silicon vacancy near the interface of SiO₂ with the two polar faces of 4H-SiC in model 3, site bonded to 3 C + 1 O, 0.6 Å into 4H-SiC from interface 1 on its Si face (0001) against SiO₂ by hybrid DFT (HSE06) (remark: one site in one model; the defect moves or rebonds away from this site; includes a wider rearrangement of the stack; its rebonding leaves an atom further out short of a bond; a broken-symmetry spin state; this method missed its lab check; includes rebonding) -> vertical transition level for charge +1 to 0 above the VBM of 4H-SiC 3.09 eV, E_rel (q: +1 → 0, after the vertical transition) 1.24 eV, vertical transition level for charge 0 to +1 above the VBM of 4H-SiC 1.08 eV, E_rel (q: 0 → +1, after the vertical transition) 0.78 eV, mass-weighted atomic displacement on charge capture or emission, ΔQ (+1/0) 14.5 amu^½ Å